formula & theory & remark & result & experiment \\
\hline
IrO2 on CdZnTe2(001) & r2SCAN with HSE06 band edges & this method failed a lab check: a barrier's change between two contacts on one III–V crystal; this method failed a lab check: a barrier's change between two nitrides or other such compounds on Si or Ge & electron injection barrier 1.18 eV; hole injection barrier 0.30 eV & - \\
cubic Pt(111) on a cubic GeTe(111) substrate & r2SCAN+rVV10 & - & minimum atom–atom distance between film and substrate 2.40 Å; potential step due to the interface dipole 1.36 eV & - \\
amorphous Ba0.7Ti0.3O1.3 on 4H-SiC & r2SCAN with hybrid band edges & a learned potential made the glass & valence-band edge of 4H-SiC above that of Ba0.7Ti0.3O1.3 1.658 eV & - \\
R-3m Bi2GeTe4(0001) on Pnma PbCl2(001) & r2SCAN+rVV10 & - & work of separation 0.30 J/m2; minimum atom–atom distance between film and substrate 3.58 Å; potential step due to the interface dipole -0.02 eV & - \\
TaSi2 on Si(111) & r2SCAN with HSE06 band edges & this method failed its lab check & electron injection barrier 0.49 eV; hole injection barrier 0.63 eV & TaSi2 on Si: Schottky barrier for electrons 0.59 eV (n-type), Schottky barrier for holes 0.715 eV (p-type Si, C-V) \\
Y5Ge3 on 6H-SiC(0001) & r²SCAN & - & interface energy 1.32 J/m2 & - \\
trigonal Te(10-10) grown on rhombohedral Ba3Nb2O8(01-15) & r2SCAN+rVV10 with HSE06 band edges & - & valence-band edge of Te above that of Ba3Nb2O8 2.74 eV; conduction-band edge of Te above that of Ba3Nb2O8 -3.04 eV & - \\
amorphous SiO2 on a 4H-SiC(11-20) substrate, slab 3 of 3 & r2SCAN+rVV10 & not checked against measurements & high-frequency relative permittivity ε∞ of the film normal to the interface 2.00 & - \\
Cu(001) bonded to Ga2O3(0001) (corundum structure) & r2SCAN+rVV10 & - & interfacial spacing d 1.84 Å & - \\
β-Al0.5Ga1.5O3/β-AlIn0.5Ga0.5O3 heterostructure, (010) orientation, at the in-plane lattice constant of β-Al0.5Ga1.5O3 & a dielectric-dependent hybrid + SOC & this method failed a lab check: barrier for holes & valence-band edge of β-Al0.5Ga1.5O3 above that of β-AlIn0.5Ga0.5O3 0.125 eV & - \\
Tl-doped hcp-Co at 400 K & r²SCAN & - & Gibbs energy of GB segregation -0.598 eV; solute segregation energy at the strongest trapping site -0.724 eV; solute misfit volume 11.521 Å3 & - \\
crystalline Nb3Cr on amorphous HfO2 & r2SCAN with HSE06 band edges & a learned potential made the glass; doubtful & hole injection barrier 4.092 eV & - \\
Pt3Si on In2AsP(001) & r²SCAN & - & interface energy 0.68 J/m2 & - \\
amorphous Ti2Y2O7 on Ge7Sn & r²SCAN & a learned potential made the glass; this method failed its lab check & mass density of the insulator 4.333 g cm⁻³; optical permittivity of the dielectric 4.188 & - \\
cubic Co2FeAl(100) on a rhombohedral Sb(01-15) substrate & r2SCAN+rVV10 & - & work of separation 2.21 J/m2; minimum atom–atom distance between film and substrate 2.45 Å; V_CPD 0.04 eV & - \\
tetragonal SnO(001) on a hexagonal GaN(11-20) substrate & r2SCAN+rVV10 & - & work of separation 0.84 J/m2; minimum atom–atom distance between film and substrate 2.73 Å; potential step due to the interface dipole -1.09 eV & - \\
amorphous Zn0.8Ta0.2O1.3 on Si & dielectric-dependent PBE0 & a learned potential made the glass; this method failed its lab check & calculated band-gap energy of the gate insulator 4.265 eV & - \\
tetragonal BaNb7O9(001) contact to orthorhombic Cu2HgSiSe4(010) & r2SCAN+rVV10 with HSE06 band edges & this method failed a lab check: a barrier's change between two metals on one substrate & electron injection barrier 0.32 eV; hole injection barrier 0.72 eV & - \\
tetragonal Ti5Se4(110) contact to cubic CdS(110) & r2SCAN+rVV10 with HSE06 band edges & this method failed a lab check: a barrier's change between two metals on one substrate & electron injection barrier -0.07 eV; hole injection barrier 2.18 eV & - \\
amorphous HfO2 with a crystalline Au overlayer, interfacial oxygen 4.5 nm⁻² & r²SCAN & a learned potential made the glass & electrode work function (WF) after interface cleavage 6.493 eV; unrelaxed Wad 2.307 J/m2 & - \\
bilayer with PbFI on top of SnSe2 & r2SCAN+rVV10 & - & interlayer binding energy per unit area 10.76 meV/Å^2; vdW gap width 3.702 Å; interface dipole barrier -0.055 eV & - \\
InP(001) contacted by PtGe2 & r2SCAN with HSE06 band edges & this method failed a lab check: a barrier's change between two contacts on one III–V crystal; this method failed a lab check: a barrier's change between two nitrides or other such compounds on Si or Ge & electron injection barrier 0.59 eV; hole injection barrier 0.75 eV & - \\
Sn(100) bonded to Sc2Si2O7(110) (thortveitite structure) & r2SCAN+rVV10 & this method failed a lab check: a work of adhesion's change between two substrates & work of separation 0.39 J/m2; metal–substrate work of adhesion Wa (not exceeding 2σ_metal) 0.39 J/m2; contact angle θ 110 ° & - \\
monoclinic Zn3Mo2O9(001) grown on rhombohedral RbTbSe2(10-14) & r2SCAN+rVV10 with HSE06 band edges & 4f levels left out & valence-band edge of Zn3Mo2O9 above that of RbTbSe2 -2.40 eV; conduction-band edge of Zn3Mo2O9 above that of RbTbSe2 -0.54 eV & - \\